First-principles data

Crystal; Case; Method; Remark; Result
perovskite BaTiO3 with 1 In for Ti and 1 Ta for Ti in 8 formula units; lowest arrangement found, stress-free, space group Cm, pseudocubic axes a ≤ b ≤ c; PBEsol on r²SCAN+rVV10 geometries; not checked against measurements; "mean Ta Born charge Z* parallel to a 7.88 e; bb component of the Born effective charge tensor averaged over Ta sites 7.88 e; mean cc component of the Born effective charge tensor of Ta 6.54 e; mean In Born charge Z* parallel to a 4.22 e; bb component of the Born effective charge tensor averaged over In sites 4.22 e; mean cc component of the Born effective charge tensor of In 4.09 e"
anatase-phase TiO2 in which 1 Lu and 1 Ta replace Ti atoms in a cell of 16 formula units; lowest arrangement found, stress-free, space group Pm, the ideal anatase cell's axes a ≤ b; PBEsol on r²SCAN+rVV10 geometries; not checked against measurements; "mean Ta Born charge Z* parallel to a 7.15 e; bb component of the Born effective charge tensor averaged over Ta sites 5.89 e; mean cc component of the Born effective charge tensor of Ta 6.85 e; mean O Born charge Z* parallel to a -3.17 e; bb component of the Born effective charge tensor averaged over O sites -3.16 e; mean cc component of the Born effective charge tensor of O -2.77 e"